Calculated properties

At the ωB97M-V//ωB97X-D3(BJ) level, the ligand-exchange pathway from Ni(CH<sub>2</sub>CHCH<sub>2</sub>)<sub>2</sub> + SiH<sub>2</sub>Cl<sub>2</sub> to Ni(CH<sub>2</sub>CHCH<sub>2</sub>)Cl + SiH<sub>2</sub>ClCH<sub>2</sub>CHCH<sub>2</sub> in the gas phase (remark: not checked against measurements) shows an enthalpy of the singlet transition state relative to the separated reactants at 298 K of 72.0 kJ mol⁻¹.
At the PBEsol level, polar o-HfO<sub>2</sub> co-doped on the cation sublattice with Gd (3.12%) and Ta (3.12%) (zero external stress, one Hf<sub>30</sub>GdTaO<sub>64</sub> SQS supercell, one domain, index 1 for the long axis and 3 for the polar axis, pointing along P relative to fluorite) (remark: not checked against measurements) shows a C<sub>11</sub> of 382 GPa, a C<sub>22</sub> of 394 GPa, a C<sub>33</sub> of 381 GPa, a C<sub>23</sub> of 130 GPa, a C<sub>13</sub> of 116 GPa and a C<sub>12</sub> of 151 GPa.
According to PBEsol on r2SCAN+rVV10 geometries, a free-standing HfO<sub>2</sub> slab (parent phase: tetragonal P42/nmc, orientation: (110), cation layers: 6) (reference cell for hkl: 3.6 × 3.6 × 5.2 Å, adsorbate loading per face: 1 H<sub>2</sub>O per 26 Å²) (remark: not checked against measurements; it may have no barrier to the lower form; only metastable) has an energy measured from the monoclinic (P21/c) bulk and a reservoir of free H<sub>2</sub>O at 0 K of 329.5 meV per cation.
According to optB88-vdW//rev-vdW-DF2, dissociation of adsorbed CH<sub>2</sub>NH into CH<sub>2</sub>N* and H* on Si-terminated t-WSi<sub>2</sub>(112) (tetragonal) (remark: the same calculation in rev-vdW-DF2 missed its lab check) has a forward barrier E<sub>a</sub>,fwd, referenced to the adsorbed reactant of 1.21 eV and an apparent activation barrier, referenced to the gas-phase reactant of -0.62 eV.
According to RPBE, N impurity at the Sigma 11 (113) symmetric tilt boundary about [1-10] in fcc Rh (areal solute density 1/0.84 nm⁻²) (remark: only its sign in r2SCAN was checked against measurements) has a Rice-Wang change in work of separation per solute atom, solute at its most stable site on either fracture surface (negative if embrittling) of -1.78 eV.
At the r2SCAN+rVV10 level, MoCl5 adsorbed on a full inhibitor layer of hexafluoroacetylacetone (enol) (bound by Hhfac → C5HO2F6* + ½ H2; 2.0 per nm²), less one molecule per cell, on bare W(110) (1.48 nm² cell) shows a d<sub>min</sub>(Cl_molecule–W_surface) of 2.50 Å, a d<sub>min</sub>(Mo_molecule–W_surface) of 2.60 Å, a vertical distance of the precursor's Mo above the undisturbed layer's highest heavy atom of -2.2 Å and a Bader net charge of the adsorbate of -1.74 e.
At the r2SCAN level, an O vacancy filled by one H in amorphous Ga<sub>2</sub>O<sub>3</sub> (q = 0, H–Ga = 1.65 and 1.81 Å, nearest O at 2.45 Å from H) (remark: a learned potential made the glass) shows a Bader charge on H of -0.44 e.
According to RPBE//rev-vdW-DF2, the reaction HCN* → CN* + H* on Al/Ni-terminated NiAl(110) has a forward barrier E<sub>a</sub>,fwd, referenced to the adsorbed reactant of 1.08 eV and an apparent activation barrier, referenced to the gas-phase reactant of 0.67 eV.